Computed values

With HISS, we obtain for H interstitial in amorphous In-Hf-O (In:Hf = 5:1) (remark: a learned potential made the glass; not checked against measurements; in r2SCAN it would probably ionise first at some sites) a standard deviation over sites of the lowest single-hop migration barrier for H moving between metal atoms, charge state -1 of 0.42 eV.
Calculations on an O vacancy holding two H in amorphous InGaZnO4 (cooled at 3 K/ps) with DD-PBE0 (remark: a learned potential made the glass; not checked against measurements; in r2SCAN it would probably ionise first at some sites) yield a standard deviation across sites of the lowest single-step barrier for H2 formation from two metal-bound H atoms in charge state 0 of 0.30 eV.